Simulation summary

| Crystal | Space group | System | Theory | Remark | Formation energy [eV] |
|---|---|---|---|---|---|
| PtSeTe | P-3m1 | neutral Se-on-Pt antisite (next to 3 Se and 3 Te), 36-atom cell, from the pure elements | r²SCAN+D3(BJ) | - | 1.8 |
| LaIrSbO | No. 129 | neutral Ir antisite on the La site, 32-atom host supercell, chemical potentials taken from the elemental phases | optB88-vdW | doubtful: it includes the strain energy of another functional's geometry | 6.9 |